Task: estimate the r2SCAN+SOC result for Sr3CaAl8 (Cm).
Answer: average DOS within approximately ±0.4 eV of the Fermi level 0.462 states/eV per atom

Task: estimate the HSE result for Ni substituting for Cu (site 3 of 4) in Cu8GaAl2 (P-1) (1 in 24).
Answer: average DOS within approximately ±0.4 eV of the Fermi level 0.216 states/eV per atom

Q: What does optB88-vdW give for Cs2TaCl4I2 (I4/mmm) (remark: doubtful: a missing or small moment may come from starting with too little spin, or none)?
A: The average DOS within approximately ±0.4 eV of the Fermi level is 0.780 states/eV per atom.

Task: estimate the GGA-PBEsol result for a neutral germanium vacancy defect (VGe) (5-fold site) in tetragonal Ca2 Cu1 Ge3 Pt4 (P-4m2) (30-atom supercell).
Answer: average DOS within approximately ±0.4 eV of the Fermi level 0.463 states/eV per atom

Q: What does HSE give for cubic Co4 Ta1 Zr1 (F-43m)?
A: The average DOS within approximately ±0.4 eV of the Fermi level is 0.524 states/eV per atom, the spin polarisation in the vicinity of the Fermi level is 39.13 % and the largest atomic spin magnetic moment is 1.842 Bohr magnetons.

Task: estimate the optB88-vdW result for substitutional iridium on the ruthenium site (IrRu) in trigonal Ba3 Ni1 O9 Ru2 (P-3m1) (substitution level 1/4) (remark: not the ground state; doubtful).
Answer: average DOS within approximately ±0.4 eV of the Fermi level 0.501 states/eV per atom, spin polarisation in the vicinity of the Fermi level -1.44 %, total spin magnetic moment of the cell 9.888 Bohr magnetons and largest atomic spin magnetic moment 1.605 Bohr magnetons

Q: What does GGA-PBEsol give for K substituting for Sr in SrRh2B2N (I4/mmm) (1 in 5)?
A: The average DOS within approximately ±0.4 eV of the Fermi level is 0.339 states/eV per atom.

Task: estimate the r²SCAN result for substitutional phosphorus on the selenium site (PSe) (2-fold site) in orthorhombic Ag2 Se4 Te1 (Pbam) (substitution level 1/16) (remark: doubtful: the cells may differ in a second way, such as a distortion that only some of them made, so their differences needn't come from the stated change).
Answer: average DOS within approximately ±0.4 eV of the Fermi level 0.377 states/eV per atom

Q: What does r²SCAN give for monoclinic Pd1 Pt1 Se4 (P21/c)?
A: The average DOS within approximately ±0.4 eV of the Fermi level is 0.575 states/eV per atom.

Q: What does rMS-RPBEl give for tetragonal Fe1 Ga1 Zr4 (P4/mcc)?
A: The average DOS within approximately ±0.4 eV of the Fermi level is 1.157 states/eV per atom.

Task: estimate the HSE result for tetragonal Pt5 Sb1 Sn1 (P4/mmm).
Answer: average DOS within approximately ±0.4 eV of the Fermi level 0.296 states/eV per atom

Task: estimate the TM result for trigonal S7 Se1 V2 W2 (P3m1).
Answer: average DOS within approximately ±0.4 eV of the Fermi level 0.216 states/eV per atom, spin polarisation in the vicinity of the Fermi level -25.28 % and largest atomic spin magnetic moment 0.823 Bohr magnetons

Q: What does v2-sregTM give for substitutional copper on the cobalt site (CuCo) (site 3 of 5) in rhombohedral Co5 Ni1 Pt2 (R3m) (dopant: Cu, 20%)?
A: The average DOS within approximately ±0.4 eV of the Fermi level is 0.997 states/eV per atom, the spin polarisation in the vicinity of the Fermi level is -61.57 %, the total spin magnetic moment of the cell is 8.24 Bohr magnetons and the largest atomic spin magnetic moment is 1.916 Bohr magnetons.

Q: What does r²SCAN give for a neutral Al vacancy (site 1 of 3) in Ti4TaAl5 (P2/m) (30-atom cell)?
A: The average DOS within approximately ±0.4 eV of the Fermi level is 0.760 states/eV per atom.

Q: What does r²SCAN give for a neutral Zr vacancy in Hf3Zr3CoSb2 (P-62m) (27-atom cell)?
A: The average DOS within approximately ±0.4 eV of the Fermi level is 0.853 states/eV per atom.

Q: What does r2SCAN+D3(BJ) give for a neutral aluminum vacancy defect (VAl) (next to 5 As) in triclinic Al5 As3 Ga1 N3 (P1) (24-atom supercell)?
A: The average DOS within approximately ±0.4 eV of the Fermi level is 0.192 states/eV per atom.